DFT results

* hexagonal RbMo3Te3 (P63/m), K substituting for Rb, on 1 of 4 sublattice sites: LDA substitution energy 0.06 eV
* monoclinic GeSi5N8 (Pm), neutral Vac_N center (site 6 of 8), 28-atom cell: HSEsol calculated gap between filled and empty levels 0.000 eV
* monoclinic Sn3Si2Ge11 (Pm): GFN1-xTB (tight binding) highest zone-centre vibration of the computed cell 363.3 cm⁻¹, energy of mixing from Sn5Ge11 and Si5Ge11 in the Pm structure 7.767 meV/atom
* rhombohedral MgGeTi2O6 (R3): WC (remark: doubtful: it includes the strain energy of another functional's geometry) formation energy -2.62 eV per atom
* tetragonal In2Zn(101) surface (I4/mcm), 6.3 Å film: PBEsol work function 4.12 eV
* Ag2Ti2SiGe (Pmn21), (100) surface, 5.7 Å film: PET-OMat-S (machine-learned potential) surface energy 1.50 J/m²
* PtLi, (11-20) thin film, about 8 Å thick, with Au for the outermost Li: HSE06 calculated band gap 0.00 eV
* beta-TiCl3: r²SCAN+rVV10 largest spin moment on one atom 0.097 μB
* rhombohedral AlInO3 (R32), Cd_In center, 1 in 8: PBEsol net spin moment of the cell 0.999 μB, largest spin moment on one atom 0.093 μB
* hexagonal MgS (P6_3mc), neutral Mg_i center, 64-atom cell: r2SCAN largest shift of a host atom 0.261 Å
* orthorhombic Co3B(001) surface (Pnma), 4.3 Å film: r²SCAN+rVV10 (remark: doubtful: it includes the strain energy of another functional's geometry) surface energy 3.01 J/m²
* monoclinic Sc3GaBAl3N8 (Pm): PET-OMat-S (machine-learned potential) formation energy -1.18 eV per atom
* wurtzite SiC(10-10) surface, 8.0 Å film, hydrogen-capped: PBEsol+D3 electron affinity 2.14 eV
* orthorhombic MnNa2Cl4 (Pbam): revPBE magnetic moment 0.71 μB per atom
* orthorhombic WTaN2(100) surface (Imm2), 5.8 Å film: PBE work function 4.48 eV
* monoclinic GeSiO4(001) surface (C2), 19.0 Å film: PBEsol electron affinity 5.45 eV
* RhAl3 (P-6m2), (11-20) surface, 8.7 Å film: PBE work function 4.15 eV
* orthorhombic GaAs (Cmc2_1), neutral Vac_Ga center, under +1% of biaxial strain in the (10-10) plane, 32-atom cell, As-rich: PET-OMat-S (machine-learned potential) formation energy 2.26 eV
* cristobalite SiO2(001) surface (P4_12_12), 8.9 Å film: SevenNet-l3i5 (machine-learned potential) surface energy 1.91 J/m²; vs expt.: SiO2 (amorphous): mean surface energy 0.27 J/m² (surface enthalpy)
* orthorhombic Hf4CN3 (Cmmm): PBEsol lattice constant a 6.384 Å, lattice constant b 9.046 Å, lattice constant c 3.200 Å
* rhombohedral AlScInLuO6 (R3), neutral In_Al center, 40-atom cell: HSE06 calculated widest gap near the Fermi level 5.117 eV, calculated gap between filled and empty levels 5.117 eV
* monoclinic Zn2Ge2As3P (C2): PBE (remark: doubtful: the gap is so narrow that the bands may be inverted) electron effective mass 0.02 electron masses
* cubic Bi4Pt4Gd3La (P-43m): PBE volume 26.7 Å³ per atom
* monoclinic AlScGa2In4N8 (C2): PBE formation energy -0.38 eV per atom
* trigonal Zn4SO3 (P3m1): MACE-MPA-0 (machine-learned potential) (remark: doubtful: the cell and its end members may not have kept one structure) energy of mixing from ZnO and ZnS in the P63mc structure 95.65 meV/atom
* rhombohedral Co3Ru4 (R-3m): PBEsol density of states within about 0.2 eV of the Fermi level 1.388 states/eV per atom, spin polarisation near the Fermi level -2.65 %, largest spin moment on one atom 0.918 μB
* orthorhombic Ga2InPSb2 (Imm2), neutral Vac_Ga center (next to 2 P and 2 Sb), 30-atom cell, from the pure elements: SevenNet-l3i5 (machine-learned potential) formation energy 1.64 eV
* cubic In4As3N (P-43m): SCAN density of states within about 0.4 eV of the Fermi level 0.104 states/eV per atom
* tetragonal Si2GeSn (P-4m2): r2SCAN calculated widest gap near the Fermi level 0.412 eV, calculated gap between filled and empty levels 0.412 eV
* cubic NaO3I (P2_13): PBEsol (remark: doubtful) electron effective mass 1.84 electron masses
* rhombohedral ZrTiCN (R3m), Ge_C center (next to 3 Ti and 3 Zr), 1 in 8: PBEsol density of states within about 0.4 eV of the Fermi level 0.350 states/eV per atom
* orthorhombic GaAl2P2As(010) surface (Imm2), 17.6 Å film: PBE electron affinity 4.40 eV